Calculated properties

Ba2Pd6AlAs (R-3m) by DFT (r2SCAN) -> mean Bader charge (Ba) 1.34 e, mean Bader charge (Pd) -0.70 e, mean Bader charge (Al) 1.81 e, mean Bader charge (As) -0.28 e
TlZnAlF6 (Imma) by DFT (r2SCAN) -> hole mass (along b) 1.6 m_e, hole mass (along c) 10 m_e, hole mass (along a) 11 m_e